Simulation summary

ordered Zn0.5Mg0.5 [P4/mmm, tetragonal] was studied in PBEsol, where its C33 equals 56.75 GPa, its C44 equals 41.62 GPa, its Poisson's ratio (Voigt–Reuss–Hill average) equals 0.360, its longitudinal sound velocity v_l (polycrystalline) equals 4.272 km/s, its aggregate shear-wave velocity V_S equals 1.997 km/s and its Debye temperature from elastic wave velocities equals 259.1 K.